At the ωB97M-V//ωB97X-D3(BJ) level, the gas-phase dissociative electron attachment e⁻ + MnCp(CO)2(NH3) → Mn(CO)2(NH3) + Cp⁻ (remark: not checked against measurements; the double hybrid and the other functionals disagree; spin-contaminated) shows a reaction threshold energy from thermochemistry at 0 K of 2.10 eV.

At the hybrid DFT (HSE06) level, Zn on Al's site next to a vacancy of Al in wurtzite AlN (P63mc) (net spin 2 μB at charge -2 and 1 μB at charge -3, in a metastable form at charge -3) (remark: the pair isn't bound at some charges; such values missed their lab check) shows a ΔE_rel at q = -2, initial geometry q = -3 of 0.69 eV, a Huang–Rhys factor in charge state -2, starting from the geometry of charge state -3 of 10, an effective vibrational energy ħΩ of the charge -2 state along the -2/-3 configuration coordinate of 59 meV, a ΔE_rel at q = -3, initial geometry q = -2 of 0.78 eV, a Huang–Rhys factor in charge state -3, starting from the geometry of charge state -2 of 11 and an effective vibrational energy ħΩ of the charge -3 state along the -2/-3 configuration coordinate of 65 meV.

According to RPBE on r²SCAN geometries, an Zr atom dissolved interstitially in amorphous W64B20N16 (relaxed from the largest voids, mean over sites) (remark: not checked against measurements; a learned potential made the glass) has a solution energy relative to bulk Zr of -0.27 eV.

At the r²SCAN + T-matrix and Boltzmann transport level, Mg_Zn in GaInZnO4 (R3m) (ordered model, neutral, 1e20 defects/cm³) (remark: this method missed its lab check; the real, disordered material conducts heat much less well) shows an average phonon-defect scattering rate at 0.5 THz due to force-constant changes only of 0.00060 ns⁻¹, an average phonon-defect scattering rate at 1 THz due to force-constant changes only of 0.010 ns⁻¹, an average phonon-defect scattering rate at 1.5 THz due to force-constant changes only of 0.086 ns⁻¹ and an average phonon-defect scattering rate at 2 THz due to force-constant changes only of 0.18 ns⁻¹.